Computed values

[r²SCAN] Cs₃GdO₅Rb₄ in P1, #1: formation energy = -1.62 eV/atom
[r²SCAN] Co₃Gd₂P₄ in P4̄m2, #115: formation energy = -1.02 eV/atom